compound	space group	method	result
RbIrWO₆	Imma	DFT-HSE06	calculated minimum vertical gap between the valence and conduction bands 1.37 eV
Y₆MgSn₂S₁₄	P3	DFT-HSE06	calculated minimum vertical gap between the valence and conduction bands 2.85 eV; calculated E_gap with SO coupling 2.83 eV; calculated minimum vertical band gap in the presence of SOC 2.83 eV
BaAl₂P₂	P2₁/m	DFT-HSE06	calculated minimum vertical gap between the valence and conduction bands 0.78 eV; calculated E_gap with SO coupling 0.55 eV
Cd₂GeBr₆	P3̄1m	r²SCAN+rVV10	calculated minimum vertical gap between the valence and conduction bands 3.33 eV